Calculated properties

At the r2SCAN level, the (110) face of HgZnS2 (#31) (film thickness 10.6 Å) shows a theoretical min. direct gap of 1.168 eV.

According to PBEsol+D3(BJ), the (10-10) face of Be3ZnCd2Se3Te3 (#157) (film thickness 12.2 Å) has an ionization potential (IP) of 5.47 eV.